crystal & space group & theory & G [GPa] & Young modulus [GPa] & Poisson's ratio & density [g/cc] & bulk modulus under hydrostatic loading [GPa] & universal anisotropic index \\
\hline
WPd$_3$Pt$_4$ & I4/mmm & r2SCAN meta-GGA & 86.1 & 231 & 0.34 & 17.6 & 241 & 0.40 \\
Ca3Ni2Zn4 & C2/m & r2SCAN meta-GGA & 18.3 & 49.1 & 0.34 & 4.66 & 50.9 & 1.3 \\
Zr3NiRhPdAl3 & P-6 & r2SCAN meta-GGA & 64.3 & 169 & 0.31 & 6.80 & 151 & 0.90 \\
Mg2MnAl3 & Cmcm & r2SCAN meta-GGA & 56.8 & 134 & 0.18 & 2.97 & 70.5 & 0.08 \\